Simulation summary

| Formula | Symmetry | Case | Functional | Remark | E_surf [J/m^2] |
|---|---|---|---|---|---|
| orthorhombic lanthanum aluminum nitride (LaAl₂N₃) | Cmc2₁, orthorhombic | (100) face | r2SCAN | - | 1.42 |
| (110)-oriented cubic Mg₂₄Cd₆AuGaS₃₂ surface | P4̄3m, cubic | - | r2SCAN | - | 0.60 |
| BaBeSi | P63/mmc | (10-11) surface | r2SCAN+rVV10 | - | 0.89 |
| SbTe3 | Cmcm | (110) surface | r2SCAN+D4 | perhaps lowered by a distortion | 0.12 |